Calculated properties

compound; symmetry; method; result
Be2MgP2; #164; r²SCAN; "√⟨u²⟩ per Cartesian component for Mg at 298 K 0.098 Å; √⟨u²⟩ per Cartesian component for Be at 298 K 0.092 Å; √⟨u²⟩ per Cartesian component for P at 298 K 0.074 Å"
ZrPd2O6; #162; r²SCAN; "√⟨u²⟩ per Cartesian component for Pd at 298 K 0.050 Å; √⟨u²⟩ per Cartesian component for Zr at 298 K 0.059 Å; √⟨u²⟩ per Cartesian component for O at 298 K 0.072 Å"
Ga2ZnTe2Se2; #1; r²SCAN+rVV10; "√⟨u²⟩ per Cartesian component for Zn at 298 K 0.118 Å; √⟨u²⟩ per Cartesian component for Ga at 298 K 0.107 Å; √⟨u²⟩ per Cartesian component for Te at 298 K 0.104 Å; √⟨u²⟩ per Cartesian component for Se at 298 K 0.105 Å"
Ag2SiO3; P212121; r²SCAN; "√⟨u²⟩ per Cartesian component for Ag at 298 K 0.125 Å; √⟨u²⟩ per Cartesian component for Si at 298 K 0.090 Å; √⟨u²⟩ per Cartesian component for O at 298 K 0.112 Å"
Cu4Hf3Si2; #189; r²SCAN; "√⟨u²⟩ per Cartesian component for Hf at 298 K 0.064 Å; √⟨u²⟩ per Cartesian component for Cu at 298 K 0.075 Å; √⟨u²⟩ per Cartesian component for Si at 298 K 0.065 Å"
BiNdSr2O6; #14; r²SCAN; "√⟨u²⟩ per Cartesian component for Sr at 298 K 0.092 Å; √⟨u²⟩ per Cartesian component for Nd at 298 K 0.070 Å; √⟨u²⟩ per Cartesian component for Bi at 298 K 0.058 Å; √⟨u²⟩ per Cartesian component for O at 298 K 0.100 Å"
CrMgSe2; #123; r²SCAN; "√⟨u²⟩ per Cartesian component for Mg at 298 K 0.103 Å; √⟨u²⟩ per Cartesian component for Cr at 298 K 0.098 Å; √⟨u²⟩ per Cartesian component for Se at 298 K 0.093 Å"
garnet-type calcium scandium germanate; -; r²SCAN; "√⟨u²⟩ per Cartesian component for Ca at 298 K 0.079 Å; √⟨u²⟩ per Cartesian component for Sc at 298 K 0.065 Å; √⟨u²⟩ per Cartesian component for Ge at 298 K 0.061 Å; √⟨u²⟩ per Cartesian component for O at 298 K 0.077 Å"
Pt2CuCa7O12; #5; r²SCAN; "√⟨u²⟩ per Cartesian component for Ca at 298 K 0.082 Å; √⟨u²⟩ per Cartesian component for Cu at 298 K 0.082 Å; √⟨u²⟩ per Cartesian component for Pt at 298 K 0.057 Å; √⟨u²⟩ per Cartesian component for O at 298 K 0.089 Å"
Mn2Fe3Al3; Immm; r²SCAN; "√⟨u²⟩ per Cartesian component for Mn at 298 K 0.074 Å; √⟨u²⟩ per Cartesian component for Fe at 298 K 0.073 Å; √⟨u²⟩ per Cartesian component for Al at 298 K 0.075 Å"
CrSnO4; P21/c; r²SCAN+U; "√⟨u²⟩ per Cartesian component for Cr at 298 K 0.057 Å; √⟨u²⟩ per Cartesian component for Sn at 298 K 0.057 Å; √⟨u²⟩ per Cartesian component for O at 298 K 0.071 Å"
olivine-type sodium fluoroberyllate; -; r²SCAN; "√⟨u²⟩ per Cartesian component for Na at 298 K 0.124 Å; √⟨u²⟩ per Cartesian component for Be at 298 K 0.104 Å; √⟨u²⟩ per Cartesian component for F at 298 K 0.120 Å"
C40 tantalum disilicide; -; r²SCAN; "√⟨u²⟩ per Cartesian component for Ta at 298 K 0.048 Å; √⟨u²⟩ per Cartesian component for Si at 298 K 0.063 Å"
B2 TiCo; Pm-3m; r²SCAN; "√⟨u²⟩ per Cartesian component for Ti at 298 K 0.065 Å; √⟨u²⟩ per Cartesian component for Co at 298 K 0.070 Å"
CoO; R-3m; r²SCAN+U; "√⟨u²⟩ per Cartesian component for Co at 298 K 0.067 Å; √⟨u²⟩ per Cartesian component for O at 298 K 0.075 Å"
double perovskite NbInSr2O6; #14; r²SCAN; "√⟨u²⟩ per Cartesian component for Sr at 298 K 0.087 Å; √⟨u²⟩ per Cartesian component for In at 298 K 0.059 Å; √⟨u²⟩ per Cartesian component for Nb at 298 K 0.057 Å; √⟨u²⟩ per Cartesian component for O at 298 K 0.090 Å"
CrAlGeO6; #102; r²SCAN+U; "√⟨u²⟩ per Cartesian component for Al at 298 K 0.058 Å; √⟨u²⟩ per Cartesian component for Cr at 298 K 0.054 Å; √⟨u²⟩ per Cartesian component for Ge at 298 K 0.055 Å; √⟨u²⟩ per Cartesian component for O at 298 K 0.062 Å"
bismuth titanate (Bi4Ti3O12); #9; r²SCAN; "√⟨u²⟩ per Cartesian component for Bi at 298 K 0.097 Å; √⟨u²⟩ per Cartesian component for Ti at 298 K 0.075 Å; √⟨u²⟩ per Cartesian component for O at 298 K 0.098 Å"
elpasolite cesium sodium yttrium fluoride; -; r²SCAN; "√⟨u²⟩ per Cartesian component for Cs at 298 K 0.126 Å; √⟨u²⟩ per Cartesian component for Na at 298 K 0.115 Å; √⟨u²⟩ per Cartesian component for Y at 298 K 0.095 Å; √⟨u²⟩ per Cartesian component for F at 298 K 0.142 Å"
Ga2TeSe2; #9; r²SCAN+rVV10; "√⟨u²⟩ per Cartesian component for Ga at 298 K 0.113 Å; √⟨u²⟩ per Cartesian component for Te at 298 K 0.108 Å; √⟨u²⟩ per Cartesian component for Se at 298 K 0.123 Å"
CsIO3; Pmn21; r²SCAN; "√⟨u²⟩ per Cartesian component for Cs at 298 K 0.138 Å; √⟨u²⟩ per Cartesian component for I at 298 K 0.109 Å; √⟨u²⟩ per Cartesian component for O at 298 K 0.154 Å"
MgCaSrAsP; #36; r²SCAN+rVV10; "√⟨u²⟩ per Cartesian component for Sr at 298 K 0.108 Å; √⟨u²⟩ per Cartesian component for Ca at 298 K 0.099 Å; √⟨u²⟩ per Cartesian component for Mg at 298 K 0.097 Å; √⟨u²⟩ per Cartesian component for As at 298 K 0.088 Å; √⟨u²⟩ per Cartesian component for P at 298 K 0.099 Å"
SnMg2SiN4; #121; r²SCAN; "√⟨u²⟩ per Cartesian component for Mg at 298 K 0.068 Å; √⟨u²⟩ per Cartesian component for Sn at 298 K 0.060 Å; √⟨u²⟩ per Cartesian component for Si at 298 K 0.057 Å; √⟨u²⟩ per Cartesian component for N at 298 K 0.066 Å"
Al2HgS4; #227; r²SCAN; "√⟨u²⟩ per Cartesian component for Hg at 298 K 0.113 Å; √⟨u²⟩ per Cartesian component for Al at 298 K 0.093 Å; √⟨u²⟩ per Cartesian component for S at 298 K 0.086 Å"